| compound | space group | system | method | remark | result |
|---|---|---|---|---|---|
| Ru | P63/mmc | cleavage through a sheet of Sc on Ru sites in the (0001) plane, 3.95 Sc per nm² or 1 per 4 primitive cells of the plane, neutral cell, cut between atomic planes 2.13 Å apart, with Sc on the relaxed surface after cleaving | DFT-r2SCAN | - | vacuum work function (of the face with Sc) 4.19 eV |
| missing N atom near the interface of a Si2N2O film on Si(001) | - | 0.4 Å into the Si from interface 2, at a site bonded to 3 Si, Fermi level at the VBM of Si, against N2 molecules | DFT-HSE06 | one site in one model; the carrier is trapped on other atoms nearby; not checked against measurements | defect formation energy E_f for q = +2 1.52 eV |
| bare W(110) surface relative to amorphous SiO2 with 4.1 OH nm⁻² | - | initial uptake of bis(cyclopentadienyl)dimethylhafnium after the inhibitor trimethoxy(propyl)silane (100 Pa; a full layer wherever it stays), at 10 Pa precursor | transition-state theory on rev-vdW-DF2//r²SCAN+rVV10 (no better than guessing on published processes) | this method missed its lab check on sticking probabilities; first steps on ideal surfaces, not a film's selectivity; one patch of a glass that a learned potential made; the limits are for a further step that takes 1 s or no time; the slab has a lower form; this approach missed its lab check on selectivity | lower limit of log10 of the uptake-rate ratio W(110)/SiO2 at 150 °C -19.7; upper end of the range of log10(rate on W(110) / rate on SiO2) for uptake at 150 °C -17.0 |
| monoclinic gallium(III) oxide | - | N interstitial defect, spin magnetic moments of 1 and 0 μB in charge states +4 and +3, respectively | r²SCAN + one-dimensional multiphonon theory with HSE06 coupling | the same atoms are lower as another defect; one charge would lose its carrier to a band; from an extrapolated curve; other routes probably dominate; such values missed their lab check badly, and real capture can be far faster | direct nonradiative multiphonon electron capture cross section at T = 300 K, initial charge state +4 9.2e-18 cm² |
| cyclo[C(CH2CH3)(SiH2)CHCHCHCH] adsorbed on Ni-terminated δ-Ni2Si(100) (axes b < a < c) | - | - | RPBE//rev-vdW-DF2 | the same calculation in rev-vdW-DF2 missed its lab check | formation energy E_f with respect to gaseous CH4, SiH4 and H2 6.95 eV |
| wurtzite GaN with Mg on 8.33% of the cation sites and Zr on 8.33% of the cation sites | - | stress-free, one quasi-random Ga40Mg4Zr4N48 cell, uniform polarization reversal through the layered hexagonal structure | r²SCAN+rVV10 | not checked against measurements | switching barrier Eb 339.0 meV per formula unit; energy of the switched state referenced to the as-built state, dopants staying on the same sites 2.9 meV per formula unit; Ps = ΔP/2 along the c axis 125.9 μC cm⁻² |
| chain-C6 adsorbed on Si-terminated NiSi2(111) | - | chain-C6: a chain of bare carbon atoms | rev-vdW-DF2 | the surface itself rearranges | adsorbate net charge from Bader charge analysis -5.75 e; adsorbate-induced work function change, one adsorbate per 1.15 nm² 0.12 eV; maximum harmonic vibrational wavenumber of the adsorbate 1214 1/cm |
| gas-phase EI fragmentation Co(OAc) + e⁻ → [OAc]⁺ (rearrangement ion) + Co + 2e⁻ | - | - | PBE0-D3(BJ)//ωB97X-D3(BJ) | not checked against measurements | thermochemical onset at 0 K 11.49 eV |
| gaseous PtCl4 | - | name: platinum tetrachloride | binary-encounter-Bethe (BEB) theory on Hartree-Fock orbitals with an ωB97M-V threshold | not checked against measurements; Hartree-Fock's electronic state may differ from DFT's | total electron ionization cross section at 12 eV 0.117 Å²; total electron ionization cross section at 15 eV 1.69 Å²; total electron ionization cross section at 20 eV 5.33 Å²; total electron ionization cross section at 30 eV 10.7 Å²; total electron ionization cross section at 50 eV 15.2 Å²; total electron ionization cross section at 70 eV 16.2 Å² |
| gas-phase dissociative ionization e⁻ + acnac → CH3CCHC(O)CH3 + NMe⁺ (rearranged) + 2 e⁻ | - | parent molecule: the neutral radical of the 4-methylamino-3-penten-2-onato ligand | ωB97M-V//ωB97X-D3(BJ) | not checked against measurements | thermochemical onset at 0 K 11.64 eV |
| HF* + O* -> OH* + F* step on the Co(0001) slab | - | - | rev-vdW-DF2 | - | length of the breaking F-H bond in the transition state 1.21 Å; H–O distance in the transition state, forming bond 1.18 Å; imaginary frequency of the transition state (magnitude, rigid slab) 612 1/cm; net atomic Bader charges summed over the adsorbate in the transition state -1.15 e; zero-point vibrational energy correction to the forward reaction barrier -0.05 eV |
| gaseous HfCl(OMe)3 | - | name: chlorotrimethoxohafnium | r²SCAN-D4//ωB97X-D3(BJ) | not checked against measurements; the ion is at best metastable; a dipole-bound anion wouldn't show in this basis | electron affinity (adiabatic) -0.18 eV |
| substitutional Hf at the Si site 1.4 Å below the Si-terminated (011) surface of MnP-type RhSi | - | axes chosen so that b < a < c | r²SCAN+rVV10 on rescaled rev-vdW-DF2 geometries | the same calculation in rev-vdW-DF2 missed its lab check on pure metals; a whole plane shifted sideways, so it may depend on the slab's size; reference state: a whole plane shifted sideways, so it may depend on the slab's size | E_seg (vs. equivalent site 4.2 Å deep, negative when this site is preferred) -0.11 eV |
| SiMe3Cl adsorbed on bare cubic TaN(100), distorted | - | not dissociated, surface concentration 0.65E14 cm-2 | rev-vdW-DF2 | the same calculation in r2SCAN+rVV10 missed its lab check; the thin slab distorts; the surface is metastable, as it has a lower form; at best metastable, as a reacted form is lower in r2SCAN+rVV10 | ΔE_ads (negative means binding) -0.66 eV |
| bare Ir(111) | - | O atom (bonded to S, and to Ir of the surface) of intact adsorbed SO2, coverage 0.98 per nm² | r²SCAN ΔSCF on r²SCAN+rVV10 geometries | - | oxygen 1s electron binding energy below the Fermi level after calibration against a single experimental peak 530.23 eV |
| (310) twin interface in MnP-type NiSi | - | - | DFT-r2SCAN | not checked against measurements | grain boundary energy per unit area 0.884 J/m²; excess volume per unit area 0.10 Å |
| enol form of acetylacetone adsorbed on the clean GaAs(110) surface | - | not dissociated, surface concentration 0.74E14 cm-2 | r²SCAN+rVV10 | - | shortest O_ads–Ga_surf bond distance 2.04 Å |
| F2/MgO(100), clean surface | - | coverage 0.71 per nm², reacted: split into 2 × F (on Mg), 1 F-F bond opened | RPBE-D3//r²SCAN+rVV10 | not checked against measurements | reactive chemisorption energy, gas-phase reference (negative = exothermic) -3.82 eV |
| Si(111) with a full layer of H, one on each top Si atom | - | etch step H(g) → H (on the site's own Si), with the surface's Si-Si (the named bond) parted, which frees SiH2(OH)2 (the first reaction of H• near the Si-Si back bond of (*Si)SiH(OH)2), lateral cell area of 1.15 nm² | r²SCAN+rVV10 | - | zero-point correction to the activation barrier from the adsorbed state 0.05 eV; ΔZPE of the transition state relative to the separated reactants 0.06 eV; zero-point energy contribution to the adsorption energy prior to reaction 0.01 eV |
| amorphous multicomponent oxide with In, Ga and Zn cations in a mole ratio of 10:1:1 | - | H atom (of a hydroxyl; nearest O at 0.974 and 2.41 Å; its O has In at 2.29 Å (which has 6 O), In at 2.34 Å (6 O), In at 2.43 Å (6 O)) at interstitial H (charge +1; as a hydroxyl; nearest metals In at 2.6 Å, In at 2.7 Å, In at 2.7 Å, Ga at 2.9 Å and In at 3.0 Å) | DFT-r2SCAN | such values missed their lab check, which had only other elements; a learned potential made the glass | ²H NMR quadrupolar coupling parameter C_Q 0.274 MHz; electric-field-gradient (EFG) asymmetry η 0.05 |
| Li2MgIn | Fm-3m | - | LAK | not checked against measurements | resistivity–mean free path product, constant-λ approximation 11.6 ×10⁻¹⁶ Ω m² |
| gaseous Te(SH)2 | - | name: bis(sulfanyl)tellurium | ωB97M-V//ωB97X-D3(BJ) | - | Te 5p character of the added electron's orbital in the geometry-optimised anion 54 %; S 3p character of the added electron's orbital in the geometry-optimised anion 41 %; RMS radius of the excess-electron orbital in the relaxed anion 2.3 Å |
| N dangling-bond defect (Ga2Al back-bonded) in the near-interface region of the Al2O3/Al0.25Ga0.75N(0001) stack | - | 1.1 Å into the Al0.25Ga0.75N from interface 2, the N face, (000-1), of Al0.25Ga0.75N against Al2O3, total charge 0, reaction: N• + H2 → N-H + H | LC-ωPBE | one path at one site in one model; the start was held apart, and is no minimum; not checked against measurements | reaction energy -0.66 eV |
| Cl substituting for Si at the (131) twin boundary in C54 TiSi2 | - | 2.74 solute atoms per nm², with a the shortest axis and c the longest | DFT-r2SCAN | - | minimum Cl-Ti distance 2.44 Å; minimum Cl-Si distance 2.52 Å; Bader-analysis charge state of the chlorine solute (negative = electrons gained) -0.80 e; GB expansion along the plane normal, referenced to the clean GB 0.13 Å |
| hydroxylated bixbyite In2O3(111), with 3.4 bridging OH per nm² | - | band of the symmetric Mo-O stretch of O bonded to In and Mo (mixed with the skeletal bend at In bonded to six O; one mode per cell) at the reacting site after the step O-H* + MoO2Cl2 → O-MoO2Cl* + HCl, 1.8 nm² cell | r²SCAN+rVV10 | not checked against measurements; the product may have lower forms | IR intensity per cell from the dynamic dipole normal to the surface 90 km/mol |
| TiCl4 adsorbed on bare rutile GeO2(110) | - | coverage 0.93 per nm², reacted: split into TiCl3 (on Ge and O) and Cl (on Ge), 1 Ti-Cl bond opened | r²SCAN+rVV10 | not checked against measurements; depends on the slab's thickness; other products may be lower | reactive chemisorption energy, gas-phase reference (negative = exothermic) -2.06 eV |
| melt-quenched amorphous InGaZnO4 (quench rate 270 K/ps) | - | O atom (bonded to 1 Ga and 2 Zn; 3.68 Å from the defect) at interstitial H (charge -1; as H on metal; nearest metals Ga at 1.7 Å, Zn at 1.8 Å, Zn at 2.6 Å, In at 3.0 Å and Ga at 3.1 Å) | DFT-r2SCAN | not checked against measurements; a learned potential made the glass; usually not the lowest form at this charge; without the cell's charged background, about 0.2 eV higher per unit of positive charge; with the core hole its sign may differ | initial-state O 1s core-level shift (CLS) from the mean O binding energy in the defect-free film -0.44 eV; O 1s binding energy shift without final-state effects, relative to the same atom in the absence of the defect -0.04 eV |
| beta-PdCu | - | - | DFT-PBEsol | not checked against measurements | λep 0.116; transport EPC constant λtr 0.168; Allen-Dynes logarithmic average phonon frequency 13.3 meV |
| aluminum nitride (AlN) | - | P-for-Al substitution, most stable geometry for each charge state | DFT-r2SCAN | not checked against measurements | relaxation volume of the defect with charge 0 3.9 Å3; formation energy sensitivity to equibiaxial tensile strain in the (001) plane for the defect with charge 0, ∂E_form/∂ε 90 meV/%; strain derivative of the defect formation energy under uniaxial tension along [100], charge state 0 32 meV/% |
| β-silicon nitride | - | C–P complex (C_N–P_Si), q = 0, 3-fold coordinated N site, host N–Si bond lengths 1.73–1.74 Å | DFT-r2SCAN | such values missed their lab check | Si 2p binding energy shift relative to defect-free bulk in the initial-state approximation (single atom 3.6 Å from the defect centre) 0.19 eV; N 1s binding energy shift relative to defect-free bulk in the initial-state approximation (single atom 3.7 Å from the defect centre) -0.13 eV |
| gaseous PMe2(OtBu)⁺ | - | doublet, cation of: (tert-butoxy)dimethylphosphine | ωB97X-D3(BJ) | - | energy of zero-point vibrations 5.533 eV |
| iron (Fe) | Im-3m | sheared along [-1-11] on (112), cell otherwise free to relax | DFT-PBEsol | - | lowest phonon frequency on a small supercell's q-grid at shear strain γ = 17.5% (zone-center acoustic modes omitted, negative for an unstable mode) 4.19 THz |